Computed values

When the point defect Cr(Ti) in rutile (titanium(IV) oxide) is calculated with DD-RSH-CAM (remark: this method missed its lab check on levels), the zero phonon line (hole capture at charge -2) is 3.36 eV, the relaxation energy (hole capture at charge -2) is 0.97 eV, the mean phonon energy (hole capture at charge -2) is 82 meV, the lower bound on the Huang Rhys factor (hole capture at charge -2) is 11.8, the classical barrier to nonradiative capture (hole capture at charge -2) is 1.48 eV and the emission peak if radiative (hole capture at charge -2) is 2.40 eV.
We ran HSE on interstitial Cr in rhombohedral Bi2Se3 in R-3m (remark: a lower state may be missing; a charge may not be stable; this method missed its lab check on levels) and found that its zero phonon line (electron capture at charge +3) is 0.61 eV, its relaxation energy (electron capture at charge +3) is 0.28 eV, its mean phonon energy (electron capture at charge +3) is 16 meV, its lower bound on the Huang Rhys factor (electron capture at charge +3) is 17.2, its classical barrier to nonradiative capture (electron capture at charge +3) is 0.09 eV and its emission peak if radiative (electron capture at charge +3) is 0.33 eV.
When Be on Mo's site in 3R-MoS2 in R3m is calculated with HSE (remark: a lower state may be missing), the zero phonon line (hole capture at charge -2) is 0.75 eV, the relaxation energy (hole capture at charge -2) is 0.01 eV, the emission peak if radiative (hole capture at charge -2) is 0.74 eV and the emission width at 300 K (hole capture at charge -2) is 0.05 eV.
When the point defect Bi(Sc) in ScAl₇N₈ in Cm (an ordered alloy) is calculated with HSE, the zero phonon line (hole capture at charge 0) is 2.88 eV, the relaxation energy (hole capture at charge 0) is 0.94 eV, the mean phonon energy (hole capture at charge 0) is 60 meV, the lower bound on the Huang Rhys factor (hole capture at charge 0) is 15.8, the classical barrier to nonradiative capture (hole capture at charge 0) is 1.01 eV and the emission peak if radiative (hole capture at charge 0) is 1.94 eV.
We ran DD-RSH-CAM on the point defect Sr(B) in BN (boron nitride) in F4̄3m (remark: not converged with the cell's size; this method missed its lab check on levels) and found that its zero phonon line (electron capture at charge 0) is 4.16 eV, its relaxation energy (electron capture at charge 0) is 0.79 eV, its mean phonon energy (electron capture at charge 0) is 95 meV, its lower bound on the Huang Rhys factor (electron capture at charge 0) is 8.3, its classical barrier to nonradiative capture (electron capture at charge 0) is 3.57 eV and its emission peak if radiative (electron capture at charge 0) is 3.37 eV.
When vanadium at the Cu position in Cu₂O (red copper oxide) in Pn3̄m is calculated with HSE (remark: this method missed its lab check on levels), the zero phonon line (hole capture at charge 0) is 1.09 eV, the relaxation energy (hole capture at charge 0) is 0.07 eV, the emission peak if radiative (hole capture at charge 0) is 1.02 eV and the emission width at 300 K (hole capture at charge 0) is 0.14 eV.
We ran DD-RSH-CAM on the point defect Feᵢ in Al₇BN₈ in Cm (an ordered alloy) (remark: a lower state may be missing; this method missed its lab check on levels) and found that its zero phonon line (electron capture at charge +2) is 3.16 eV, its relaxation energy (electron capture at charge +2) is 1.30 eV, its mean phonon energy (electron capture at charge +2) is 84 meV, its lower bound on the Huang Rhys factor (electron capture at charge +2) is 15.5, its classical barrier to nonradiative capture (electron capture at charge +2) is 0.67 eV and its emission peak if radiative (electron capture at charge +2) is 1.86 eV.
When Br on As's site in CuAu-ordered GaAlAs2 in P-4m2 (an ordered alloy) is calculated with DD-RSH-CAM (remark: a charge may not be stable), the zero phonon line (hole capture at charge +1) is 1.51 eV, the relaxation energy (hole capture at charge +1) is 0.49 eV, the mean phonon energy (hole capture at charge +1) is 20 meV, the lower bound on the Huang Rhys factor (hole capture at charge +1) is 24.4, the classical barrier to nonradiative capture (hole capture at charge +1) is 0.54 eV and the emission peak if radiative (hole capture at charge +1) is 1.03 eV.
When the point defect Ge(Mg) in MgZnSe₂ in P4̄m2 (an ordered alloy) is calculated with HSE (remark: a charge may not be stable), the zero phonon line (electron capture at charge +2) is 1.53 eV, the relaxation energy (electron capture at charge +2) is 0.68 eV, the mean phonon energy (electron capture at charge +2) is 25 meV, the lower bound on the Huang Rhys factor (electron capture at charge +2) is 26.9, the classical barrier to nonradiative capture (electron capture at charge +2) is 0.27 eV and the emission peak if radiative (electron capture at charge +2) is 0.86 eV.
When Pt on Al's site in AlSb in F-43m is calculated with r2SCAN+rVV10 with HSE06 band edges, the zero phonon line (electron capture at charge 0) is 0.92 eV, the relaxation energy (electron capture at charge 0) is 0.15 eV, the mean phonon energy (electron capture at charge 0) is 23 meV, the lower bound on the Huang Rhys factor (electron capture at charge 0) is 6.3, the classical barrier to nonradiative capture (electron capture at charge 0) is 1.01 eV and the emission width at 300 K (electron capture at charge 0) is 0.21 eV.
When the point defect Re(Cd) in wurtzite cadmium(II) selenide in P6₃mc is calculated with r2SCAN+rVV10 with HSE06 band edges, the zero phonon line (electron capture at charge +2) is 0.87 eV, the relaxation energy (electron capture at charge +2) is 0.18 eV, the mean phonon energy (electron capture at charge +2) is 19 meV, the lower bound on the Huang Rhys factor (electron capture at charge +2) is 9.5, the classical barrier to nonradiative capture (electron capture at charge +2) is 0.66 eV and the emission width at 300 K (electron capture at charge +2) is 0.23 eV.
When Bi on Zn's site in zinc-blende ZnS in F-43m is calculated with DD-RSH-CAM, the zero phonon line (hole capture at charge 0) is 2.86 eV, the relaxation energy (hole capture at charge 0) is 0.64 eV, the mean phonon energy (hole capture at charge 0) is 25 meV, the classical barrier to nonradiative capture (hole capture at charge 0) is 1.92 eV, the emission peak if radiative (hole capture at charge 0) is 2.22 eV and the emission width at 300 K (hole capture at charge 0) is 0.44 eV.
We ran r2SCAN with HSE06 band edges on Cr on Si's site in Si2CN4 in Aea2 (remark: this method missed its lab check on levels) and found that its zero phonon line (hole capture at charge -1) is 2.97 eV, its relaxation energy (hole capture at charge -1) is 0.98 eV, its mean phonon energy (hole capture at charge -1) is 94 meV, its classical barrier to nonradiative capture (hole capture at charge -1) is 1.01 eV and its emission width at 300 K (hole capture at charge -1) is 0.73 eV.
When the point defect Rh(Ga) in GaSb (gallium(III) antimonide) is calculated with r2SCAN+rVV10 with HSE06 band edges (remark: an unsure finite-size correction; a lower state may be missing), the zero phonon line (hole capture at charge -1) is 0.57 eV, the relaxation energy (hole capture at charge -1) is 0.10 eV, the mean phonon energy (hole capture at charge -1) is 18 meV, the lower bound on the Huang Rhys factor (hole capture at charge -1) is 5.6, the classical barrier to nonradiative capture (hole capture at charge -1) is 0.56 eV and the emission width at 300 K (hole capture at charge -1) is 0.17 eV.
When the point defect Niᵢ in Al₂SbAs in P4̄m2 (an ordered alloy) is calculated with r2SCAN+rVV10 with HSE06 band edges (remark: a lower state may be missing), the zero phonon line (electron capture at charge +1) is 1.02 eV, the relaxation energy (electron capture at charge +1) is 0.14 eV, the mean phonon energy (electron capture at charge +1) is 35 meV, the lower bound on the Huang Rhys factor (electron capture at charge +1) is 4.0, the classical barrier to nonradiative capture (electron capture at charge +1) is 1.36 eV and the emission width at 300 K (electron capture at charge +1) is 0.22 eV.
We ran DD-RSH-CAM on the point defect Pd(Zn) in MgZnO₂ in Pmc2₁ (an ordered alloy) and found that its zero phonon line (electron capture at charge +1) is 3.14 eV, its relaxation energy (electron capture at charge +1) is 1.02 eV, its mean phonon energy (electron capture at charge +1) is 75 meV, its lower bound on the Huang Rhys factor (electron capture at charge +1) is 13.6, its classical barrier to nonradiative capture (electron capture at charge +1) is 1.10 eV and its emission peak if radiative (electron capture at charge +1) is 2.12 eV.
We ran HSE on the point defect Cr(Si) in zircon-type ZrSiO₄ (remark: this method missed its lab check on levels) and found that its zero phonon line (hole capture at charge -1) is 3.76 eV, its relaxation energy (hole capture at charge -1) is 1.25 eV, its mean phonon energy (hole capture at charge -1) is 85 meV, its lower bound on the Huang Rhys factor (hole capture at charge -1) is 14.6, its classical barrier to nonradiative capture (hole capture at charge -1) is 1.26 eV and its emission peak if radiative (hole capture at charge -1) is 2.51 eV.
When Re on Al's site in Ga7AlAs8 in F-43m (an ordered alloy) is calculated with DD-RSH-CAM, the zero phonon line (electron capture at charge +1) is 1.38 eV, the relaxation energy (electron capture at charge +1) is 0.07 eV, the emission peak if radiative (electron capture at charge +1) is 1.31 eV and the emission width at 300 K (electron capture at charge +1) is 0.14 eV.
When the point defect Ptᵢ in zinc-blende cadmium monosulfide in F4̄3m is calculated with HSE (remark: a lower state may be missing; this method missed its lab check on levels), the zero phonon line (electron capture at charge +1) is 1.26 eV, the relaxation energy (electron capture at charge +1) is 0.42 eV, the mean phonon energy (electron capture at charge +1) is 30 meV, the lower bound on the Huang Rhys factor (electron capture at charge +1) is 14.3, the classical barrier to nonradiative capture (electron capture at charge +1) is 0.41 eV and the emission peak if radiative (electron capture at charge +1) is 0.83 eV.
We ran HSE on C on Cd's site in zinc-blende CdTe in F-43m (remark: a charge may not be stable) and found that its zero phonon line (electron capture at charge +1) is 0.91 eV, its relaxation energy (electron capture at charge +1) is 0.28 eV, its mean phonon energy (electron capture at charge +1) is 16 meV, its lower bound on the Huang Rhys factor (electron capture at charge +1) is 17.6, its classical barrier to nonradiative capture (electron capture at charge +1) is 0.35 eV and its emission peak if radiative (electron capture at charge +1) is 0.63 eV.
When the point defect Pᵢ in ceria (ceric oxide) is calculated with r2SCAN with HSE06 band edges (remark: a lower state may be missing), the zero phonon line (hole capture at charge +1) is 2.50 eV, the relaxation energy (hole capture at charge +1) is 0.38 eV, the mean phonon energy (hole capture at charge +1) is 53 meV, the lower bound on the Huang Rhys factor (hole capture at charge +1) is 7.0, the classical barrier to nonradiative capture (hole capture at charge +1) is 3.00 eV and the emission width at 300 K (hole capture at charge +1) is 0.38 eV.
When interstitial Au in InAl3P4 in P-43m (an ordered alloy) is calculated with r2SCAN with HSE06 band edges (remark: a lower state may be missing), the zero phonon line (hole capture at charge 0) is 1.78 eV, the relaxation energy (hole capture at charge 0) is 0.45 eV, the mean phonon energy (hole capture at charge 0) is 28 meV, the lower bound on the Huang Rhys factor (hole capture at charge 0) is 16.2, the classical barrier to nonradiative capture (hole capture at charge 0) is 0.96 eV and the emission width at 300 K (hole capture at charge 0) is 0.38 eV.
We ran DD-RSH-CAM on the point defect Re(Al) in cubic aluminum monophosphide and found that its zero phonon line (electron capture at charge +1) is 1.46 eV, its relaxation energy (electron capture at charge +1) is 0.13 eV, its emission peak if radiative (electron capture at charge +1) is 1.33 eV and its emission width at 300 K (electron capture at charge +1) is 0.19 eV.
When the point defect As(F) in alpha-calcium difluoride is calculated with DD-RSH-CAM (remark: a charge may not be stable), the zero phonon line (hole capture at charge +2) is 6.71 eV, the relaxation energy (hole capture at charge +2) is 1.81 eV, the mean phonon energy (hole capture at charge +2) is 49 meV, the lower bound on the Huang Rhys factor (hole capture at charge +2) is 37.0, the classical barrier to nonradiative capture (hole capture at charge +2) is 3.33 eV and the emission peak if radiative (hole capture at charge +2) is 4.90 eV.
We ran HSE on Zr on In's site in InAl3As4 in P-43m (an ordered alloy) (remark: this method missed its lab check on levels) and found that its zero phonon line (hole capture at charge 0) is 1.39 eV, its relaxation energy (hole capture at charge 0) is 0.13 eV, its emission peak if radiative (hole capture at charge 0) is 1.26 eV and its emission width at 300 K (hole capture at charge 0) is 0.19 eV.
We ran r2SCAN with HSE06 band edges on Pd on Ta's site in ferroelectric LiTaO3 in R3c (remark: a charge may not be stable) and found that its zero phonon line (hole capture at charge -2) is 3.26 eV, its relaxation energy (hole capture at charge -2) is 1.03 eV, its mean phonon energy (hole capture at charge -2) is 78 meV, its lower bound on the Huang Rhys factor (hole capture at charge -2) is 13.2, its classical barrier to nonradiative capture (hole capture at charge -2) is 1.20 eV and its emission width at 300 K (hole capture at charge -2) is 0.70 eV.
We ran r2SCAN+rVV10 with HSE06 band edges on the point defect F(Te) in Mg₃CdTe₄ in P4̄3m (an ordered alloy) (remark: this method missed its lab check on levels) and found that its zero phonon line (hole capture at charge -1) is 1.57 eV, its relaxation energy (hole capture at charge -1) is 0.66 eV, its mean phonon energy (hole capture at charge -1) is 19 meV, its lower bound on the Huang Rhys factor (hole capture at charge -1) is 34.0, its classical barrier to nonradiative capture (hole capture at charge -1) is 0.32 eV and its emission width at 300 K (hole capture at charge -1) is 0.44 eV.
When the point defect N(O) in rhombohedral perovskite lanthanum aluminium oxide is calculated with DD-RSH-CAM (remark: this method missed its lab check on levels), the zero phonon line (electron capture at charge 0) is 3.65 eV, the relaxation energy (electron capture at charge 0) is 1.12 eV, the mean phonon energy (electron capture at charge 0) is 64 meV, the lower bound on the Huang Rhys factor (electron capture at charge 0) is 17.7, the classical barrier to nonradiative capture (electron capture at charge 0) is 1.42 eV and the emission peak if radiative (electron capture at charge 0) is 2.53 eV.
When the point defect Ru(Pb) in B1 lead monosulfide is calculated with HSE (remark: this method missed its lab check on levels), the zero phonon line (hole capture at charge 0) is 0.49 eV, the relaxation energy (hole capture at charge 0) is 0.21 eV, the mean phonon energy (hole capture at charge 0) is 23 meV, the lower bound on the Huang Rhys factor (hole capture at charge 0) is 9.1, the classical barrier to nonradiative capture (hole capture at charge 0) is 0.09 eV and the emission peak if radiative (hole capture at charge 0) is 0.28 eV.
When the point defect Ce(Al) in Ga₃AlP₄ in P4̄3m (an ordered alloy) is calculated with r2SCAN with HSE06 band edges (remark: not checked against measurements), the zero phonon line (electron capture at charge +1) is 1.73 eV, the relaxation energy (electron capture at charge +1) is 0.24 eV, the mean phonon energy (electron capture at charge +1) is 27 meV, the classical barrier to nonradiative capture (electron capture at charge +1) is 2.30 eV and the emission width at 300 K (electron capture at charge +1) is 0.27 eV.
When the point defect Sr(Al) in In₃AlAs₄ in P4̄3m (an ordered alloy) is calculated with HSE (remark: not checked against measurements), the zero phonon line (electron capture at charge 0) is 0.74 eV, the relaxation energy (electron capture at charge 0) is 0.15 eV, the mean phonon energy (electron capture at charge 0) is 18 meV, the lower bound on the Huang Rhys factor (electron capture at charge 0) is 8.2, the classical barrier to nonradiative capture (electron capture at charge 0) is 0.58 eV and the emission peak if radiative (electron capture at charge 0) is 0.59 eV.
When the point defect Taᵢ in Ge₄SeS₃ in P1̄ (an ordered alloy) is calculated with r2SCAN+rVV10 with HSE06 band edges (remark: a lower state may be missing; a charge may not be stable), the zero phonon line (electron capture at charge +2) is 0.84 eV.